r²SCAN+rVV10 predicts that the etch reaction Cu(s) + 2 HCl(g) + pyridine(g) → CuCl2(py)(g) + H2(g) (py = pyridine) of bulk copper (Fm-3m) has a net reaction energy per atom removed of 0.00 eV.
RPBE//r²SCAN+rVV10 predicts that the etch reaction Co(s) + 2 HCl(g) + NH3(g) → CoCl2(NH3)(g) + H2(g) of bulk cobalt (P63/mmc) (remark: only r2SCAN+rVV10 has a lab check's verdict) has a net reaction energy per atom removed of 0.01 eV.
ωB97M-V//r²SCAN+rVV10 predicts that the reaction Hf* + 4 F* + 4 CH4(g) → Hf vacancy + Hf(CH3)4(g) + 4 HF(g) at a top Hf atom (originally bonded to 6 F) on amorphous HfF4 model (1.39 nm^2 surface supercell) (remark: r2SCAN+rVV10 missed its lab check on which materials etch; one site of one small amorphous model) has a net reaction energy per atom removed of 12.63 eV.
r²SCAN+rVV10 predicts that the reaction Ga* + 3 F* + 2 pyridine(g) → Ga vacancy + GaF3(py)2(g) (py = pyridine) at a top Ga atom (originally bonded to 5 F) on GaF3(01-12) (5-fold-coordinated site) (2.01 nm^2 surface supercell) (remark: not checked against measurements) has a net reaction energy per atom removed of 1.96 eV.
r²SCAN+rVV10 predicts that the etch reaction HfF4(s) + 4 Hhfac(g) → Hf(hfac)4(g) + 4 HF(g) of bulk HfF4 (C2/c) has a net reaction energy per atom removed of 2.00 eV.
rev-vdW-DF2//r²SCAN+rVV10 predicts that the reaction Hf* + 4 F* + 4 HCl(g) → Hf vacancy + HfCl4(g) + 4 HF(g) at a top Hf atom (originally bonded to 5 F and 1 O) on amorphous HfO2 with 6.7×10¹⁴ F atoms/cm² (1.19 nm^2 surface supercell) (remark: r2SCAN+rVV10 missed its lab check on which materials etch; one patch of a glass that a learned potential made; the surface is metastable, as it has a lower form) has a net reaction energy per atom removed of 4.24 eV.
HSE06-D3(BJ)//r²SCAN+rVV10 predicts that the reaction Al* + 3 F* + Ga(NMe2)3(g) → Al vacancy + AlF2(NMe2)(g) + GaF(NMe2)2(g) at a top Al atom (originally bonded to 4 F and 2 O) on amorphous AlOF (in a rebuilt form of the surface, 1.39 nm² cell) (remark: r2SCAN+rVV10 missed its lab check on which materials etch; one site of one small amorphous model) has a net reaction energy per atom removed of 5.42 eV.
RPBE//r²SCAN+rVV10 gives the reaction Al* + 3 F* + CO(g) → AlF3(CO)(g) at the added Al atom (originally bonded to 5 F) on α-AlF3(01-12) with one added AlF3 unit (1.92 nm² cell) (remark: not checked against measurements) a net reaction energy per atom removed of 1.31 eV.
HSE06-D3(BJ)//r²SCAN+rVV10 predicts that the reaction Mg* + 2 F* + CH3OH(g) → Mg vacancy + MgF(OCH3)(g) + HF(g) at a top Mg atom (originally bonded to 5 F) on (110) surface of MgF2 (1.58 nm^2 surface supercell) (remark: r2SCAN+rVV10 missed its lab check on which materials etch) has a net reaction energy per atom removed of 6.59 eV.
r²SCAN+rVV10 predicts that the reaction Zr* + 4 F* + 2 HBr(g) → Zr vacancy + ZrF2Br2(g) + 2 HF(g) at a top Zr atom (originally bonded to 6 F) on (-111) face of β-ZrF4 (1.80 nm^2 surface supercell) (remark: this method missed its lab check on which materials etch) has a net reaction energy per atom removed of 3.10 eV.
r²SCAN+rVV10 gives the etch reaction LaF3(s) + HCl(g) → LaF2Cl(g) + HF(g) of crystalline LaF3 (P-3c1) a net reaction energy per atom removed of 4.57 eV.
r²SCAN+rVV10 gives the reaction Ga* + 3 F* + HNMe2(g) → Ga vacancy + GaF2(NMe2)(g) + HF(g) at a top Ga atom (originally bonded to 3 F and 2 O) on fluorinated β-Ga2O3(010), with 11.6 F per nm² (1.37 nm² cell) (remark: this method missed its lab check on which materials etch; the surface is metastable, as it has a lower form) a net reaction energy per atom removed of 5.21 eV.
rev-vdW-DF2//r²SCAN+rVV10 gives the etch reaction SnF4(s) + 2 Hhfac(g) → SnF2(hfac)2(g) + 2 HF(g) of crystalline SnF4 (I4/mmm) (remark: only r2SCAN+rVV10 has a lab check's verdict) a net reaction energy per atom removed of 0.93 eV.
RPBE//r²SCAN+rVV10 gives the etch reaction ZnF2(s) + 2 CH3OH(g) → Zn(OCH3)2(g) + 2 HF(g) of crystalline ZnF2 (P42/mnm) (remark: only r2SCAN+rVV10 has a lab check's verdict) a net reaction energy per atom removed of 2.10 eV.
RPBE//r²SCAN+rVV10 predicts that the reaction Zr* + 4 F* + 2 H2(g) → Zr vacancy + ZrH2F2(g) + 2 HF(g) at a top Zr atom (originally bonded to already come out onto the surface, 6.4 Å from its site, and has 6 F) on fluorinated m-ZrO2(-111), F areal density 18.0 × 10¹⁴ cm⁻² (after surface restructuring, in a cell of 1.33 nm²) (remark: r2SCAN+rVV10 missed its lab check on which materials etch; the surface has many rebuilt forms, and lower ones may exist; the surface is metastable, as it has a lower form) has a net reaction energy per atom removed of 5.25 eV.
ωB97M-V//r²SCAN+rVV10 predicts that the reaction La* + 3 HCOOH(g) → La vacancy holding 3 H + La(HCOO)3(g) at a top La atom (originally bonded to 6 O) on bare hexagonal La2O3(0001) (1.20 nm² cell) (remark: r2SCAN+rVV10 missed its lab check on which materials etch) has a net reaction energy per atom removed of -1.36 eV.
HSE06-D3(BJ)//r²SCAN+rVV10 gives the reaction In* + 3 F* + HCOOH(g) → In vacancy + InF2(HCOO)(g) + HF(g) at a top In atom (originally bonded to 6 F) on (01-12) surface of InF3 (1.17 nm^2 surface supercell) (remark: r2SCAN+rVV10 missed its lab check on which materials etch) a net reaction energy per atom removed of 4.26 eV.
RPBE//r²SCAN+rVV10 predicts that the reaction Al* + 3 F* + 2 HNMe2(g) → Al vacancy + AlF(NMe2)2(g) + 2 HF(g) at a top Al atom (originally bonded to 3 F and 3 O) on (0001) surface of fluorinated α-Al2O3, 10.2 F atoms/nm² (after surface restructuring, in a cell of 1.37 nm²) (remark: r2SCAN+rVV10 missed its lab check on which materials etch; the starting site has a lower form; the surface has many rebuilt forms, and lower ones may exist) has a net reaction energy per atom removed of 4.95 eV.
r²SCAN+rVV10 predicts that the reaction Zn* + 2 Cl* + 2 THF(g) → Zn vacancy + ZnCl2(THF)2(g) at a top Zn atom (originally bonded to 4 Cl) on exposed (100) plane of delta-phase ZnCl2 (1.82 nm^2 surface supercell) (remark: not checked against measurements) has a net reaction energy per atom removed of 0.86 eV.
RPBE//r²SCAN+rVV10 gives the reaction Ni* + 2 Cl* + 2 CH3CN(g) → Ni vacancy + NiCl2(CH3CN)2(g) at a top Ni atom (originally bonded to 5 Cl) on (10-14) surface of NiCl2 (1.44 nm^2 surface supercell) (remark: not checked against measurements; another spin state is close in energy) a net reaction energy per atom removed of 0.50 eV.
ωB97M-V//r²SCAN+rVV10 gives the etch reaction 1/2 In2O3(s) + 3 HCl(g) + 2 PMe3(g) → InCl3(PMe3)2(g) + 1.5 H2O(g) of crystalline In2O3 (Ia-3) (remark: only r2SCAN+rVV10 has a lab check's verdict) a net reaction energy per atom removed of -2.60 eV.
RPBE//r²SCAN+rVV10 gives the etch reaction ScF3(s) + HCOOH(g) → ScF2(HCOO)(g) + HF(g) of crystalline ScF3 (Pm-3m) (remark: only r2SCAN+rVV10 has a lab check's verdict) a net reaction energy per atom removed of 2.28 eV.
RPBE//r²SCAN+rVV10 predicts that the reaction Zr* + 4 F* + Hhfac(g) → Zr vacancy + ZrF3(hfac)(g) + HF(g) at a top Zr atom (originally bonded to already come out onto the surface, 6.4 Å from its site, and has 6 F) on fluorinated m-ZrO2(-111), F areal density 18.0 × 10¹⁴ cm⁻² (after surface restructuring, in a cell of 1.33 nm²) (remark: r2SCAN+rVV10 missed its lab check on which materials etch; the surface has many rebuilt forms, and lower ones may exist; the surface is metastable, as it has a lower form) has a net reaction energy per atom removed of 1.14 eV.
ωB97M-V//r²SCAN+rVV10 predicts that the reaction Zn* + 2 F* + Zn(C2H5)2(g) → Zn vacancy + 2 ZnF(C2H5)(g) at a top Zn atom (originally bonded to 4 F and 1 O) on fluorinated wurtzite ZnO(10-10), with 11.9 F per nm² (1.34 nm² cell) (remark: r2SCAN+rVV10 missed its lab check on which materials etch; the surface is metastable, as it has a lower form) has a net reaction energy per atom removed of 2.12 eV.